{"formula": "Cs₄Hg₃Br₁₀", "sg": "I4/mmm, tetragonal", "xc": "r2SCAN+rVV10", "Re(ε) at 633 nm": 4.9, "imaginary part of the dielectric constant at a wavelength of 633 nm": 0.76}